Computed values

With rev-vdW-DF2, we obtain for CH3CH2I* → CH2CH2I* + H* on Mo(110) already carrying 5.3 × 10¹⁴ I adatoms/cm² (1.12 nm² surface supercell) (remark: this method missed its lab check on clean surfaces' barriers; the barrier may be too high, as the path starts above the reactants' lowest state; the clean surface's value is doubtful; the saddle is mainly another motion than the bond's breaking; further bonds break past the saddle) a TS energy shift, covered minus clean surface, gas-referenced of 1.13 eV.